O vacancy with added N near the interface of monoclinic HfO2(001) on amorphous SiO2, defect depth 0.2 Å from interface 1, host m-HfO2 by HISS (remark: one site in one model; shallow levels aren't counted; includes a wider rearrangement of the stack) -> thermodynamically stable charge state at E_F = E_VBM of monoclinic HfO2 3 e, equilibrium charge state q for E_F at the monoclinic HfO2 CBM -1 e